DFT results

* barium fluosilicate in R-3, No. 148, on the lattice of SrSiF6: HSE (remark: doubtful: it relaxed to a cell whose proportions differ from the given one's by over 8%) calculated Eg^dir 9.722 eV, mh* (harmonic average over directions) 4.886 m_e, median energy of optical excitations 19.37 eV
* N5Sb3 in C2/c, No. 15: vdW-DF2 (remark: doubtful: the gap is so narrow that the bands may be crossed or inverted) calculated Eg^dir 0.125 eV
* Br5Cs2Na3 in C2/m, No. 12: SCAN calculated Eg^dir 4.604 eV
* K2SrTa2O7 in I4/mmm, -3% uniaxial strain along [110]: GGA-PBEsol calculated Eg^dir 2.516 eV
* Se2Te4W3 in P-6m2, No. 187: HSE calculated Eg^dir 0.712 eV
* sodium hydroselenide in Cc, No. 9: HSE calculated Eg^dir 3.692 eV, median energy of optical excitations 7.894 eV
* As3BiSe6 in P2_1/m, No. 11, -0.75% biaxial strain in the (001) plane: HSE calculated Eg^dir 1.298 eV
* Br4ITl5 in C2/m, No. 12, -1.5% biaxial strain in the (001) plane: evGW0@PBEsol calculated Eg^dir 3.163 eV
* AgBi2ClS3 in P2_1/m, No. 11: PBE0@PBE calculated Eg^dir 2.630 eV
* orthorhombic Sr2Ge in Pnma, on the lattice of Sr2Si: HSE06@PBE calculated Eg^dir 0.848 eV
* C18H12Cl4 in P-1, No. 2: TM calculated Eg^dir 1.436 eV
* Ba2O3Zn in Immm, No. 71, -1% uniaxial strain along [100]: GLLB-SC calculated Eg^dir 3.058 eV